Simulation summary

| formula | symmetry | case | theory | remark | result |
|---|---|---|---|---|---|
| Hg4BeIn2Te8 | I-4m2 | - | r²SCAN+rVV10 | - | V/N 32.8 A^3/atom |
| BaO6Pb2Sr | No. 31 | - | a fit to the RPA's screening (on r²SCAN's bands) | - | screening wave vector 1.32 Å⁻¹ |
| stannite CoCu2S4Sn | - | (111) slab | r2SCAN | may be polar | specific surface energy 0.60 J/m^2 |
| CaGe2Ir2 | No. 139 | - | Ziman's formula (on r²SCAN's electron-phonon coupling, with PBEsol's spin-orbit correction) | - | r2SCAN phonon-limited temperature coefficient of resistivity α at 300 K with any correction for spin-orbit coupling 0.359 % per K |